Calculations on melt-quenched amorphous Si₃₄.₃Al₄.₁Ba₂.₉O₂₀.₅N₃₈.₁ with r2SCAN+rVV10 (remark: a learned potential made the glass) yield a mass density (ρ) of 3.169 g/cm³, a modulus of elasticity in tension of 170 GPa, an average cation coordination number of 4.28, a mean bond length ⟨d⟩ of 1.886 Å and an energy of formation of -1.73 eV per atom. With a learned potential, we obtain for amorphous Mg50Si50 oxide a mass density (ρ) of 2.623 g/cm³, an atomic number density of 78.68 atoms/nm³ and an average cation coordination number of 4.386. Calculations on melt-quenched amorphous Se63Sb22Ge15 with r2SCAN+rVV10 (remark: a learned potential made the glass) yield a mass density (ρ) of 4.674 g/cm³, a modulus of elasticity in tension of 15.4 GPa, a mean coordination of 2.56, a mean bond length ⟨d⟩ of 2.513 Å and an energy of formation of -0.204 eV per atom. Calculations on a-Co62B26Si12 with DFT (r2SCAN) (remark: a learned potential made the glass) yield a mass density (ρ) of 7.556 g/cm³, a mean coordination of 11.7, a mean bond length ⟨d⟩ of 2.360 Å and an energy of formation of -0.0857 eV per atom. Calculations on melt-quenched amorphous In2O3-ZnO-SnO2 (30.8 mol% ZnO and 15.4 mol% SnO2, balance In2O3) with r2SCAN+rVV10 (remark: a learned potential made the glass) yield a mass density (ρ) of 6.629 g/cm³, a modulus of elasticity in tension of 109 GPa, an average cation coordination number of 5.36, a mean bond length ⟨d⟩ of 2.123 Å and an energy of formation of -1.73 eV per atom. Calculations on melt-quenched amorphous In2O3-ZnO-Ga2O3-SiO2 (molar ratio 52.4:29:8.9:9.7) with r2SCAN+rVV10 (remark: a learned potential made the glass) yield a mass density (ρ) of 6.354 g/cm³, a modulus of elasticity in tension of 106 GPa, an average cation coordination number of 5.27, a mean bond length ⟨d⟩ of 2.091 Å and an energy of formation of -1.86 eV per atom. Calculations on melt-quenched amorphous In2O3-Ga2O3-SnO2 (26.1 mol% SnO2 and 24.3 mol% Ga2O3, balance In2O3) with r2SCAN+rVV10 (remark: a learned potential made the glass) yield a mass density (ρ) of 6.499 g/cm³, a modulus of elasticity in tension of 116 GPa, an average cation coordination number of 5.45, a mean bond length ⟨d⟩ of 2.083 Å and an energy of formation of -1.85 eV per atom. Calculations on melt-quenched amorphous SrO-doped SiO2 (11 mol% SrO) with r2SCAN+rVV10 (remark: a learned potential made the glass) yield a mass density (ρ) of 2.490 g/cm³, a modulus of elasticity in tension of 64.9 GPa, an average cation coordination number of 4.22, a mean bond length ⟨d⟩ of 1.771 Å and an energy of formation of -3.01 eV per atom.